CaAuAgIn intermetallic in #216, (110) slab, 4.9 Å slab by LDA -> mean density of states in a window of roughly ±0.2 eV centred on EF 0.565 states/eV per atom
D019 Mg3Y by PBEsol -> mean density of states in a window of roughly ±0.4 eV centred on EF 0.775 states/eV per atom
RuIrO4 (ruthenium iridium oxide) in #109 by r2SCAN -> enthalpy of formation -1.08 eV per atom
LaSbO4 (lanthanum orthoantimonate) in #15, (001) slab, 6.1 Å slab by SevenNet-0 (machine-learned potential) -> surface energy 0.94 J m⁻²
YScB4 (yttrium scandium boride) in #191 by PBEsol -> mean density of states in a window of roughly ±0.4 eV centred on EF 0.317 states/eV per atom
CsPbBr3 (cesium lead bromide) in #63, (100) slab, 4.5 Å slab by PET-OMat-S (machine-learned potential) -> surface energy 0.09 J m⁻²
SnTiO3 in P-1, V substituting for Ti, 1 in 6 by r2SCAN+rVV10 -> a-axis length 5.033 Å, lattice constant b 5.051 Å, lattice constant c 7.433 Å, average distance from the dopant site to its 6 nearest neighbors 1.930 Å, volumetric strain based on volume per atom -0.620 %
HfPdSb (hafnium palladium antimonide) in #62, (010) slab, 10.9 Å slab by BLYP -> electron work function 3.62 eV
MgHfCuZn intermetallic in #216, (110) slab, 4.5 Å slab by HSE06 (remark: doubtful: it includes the strain energy of another functional's geometry) -> surface energy 1.30 J m⁻²
Ag2CuAl2 intermetallic in #160, (11-20) slab, 5.7 Å slab by HSE06 (remark: doubtful: it includes the strain energy of another functional's geometry) -> surface energy 0.95 J m⁻²
Sc4Ru3Co intermetallic in #139 by SevenNet-0 (machine-learned potential) -> Voigt–Reuss–Hill shear modulus 41.51 GPa, modulus of elasticity (Hill average) 114.2 GPa, elastic stiffness c11 205.8 GPa, elastic stiffness c12 136.3 GPa, elastic stiffness c13 118.2 GPa, elastic stiffness c33 219.1 GPa
Mn2Fe3Pd intermetallic in #12, (010) slab, 3.5 Å slab by r2SCAN (remark: doubtful: it includes the strain energy of another functional's geometry) -> surface energy 1.32 J m⁻²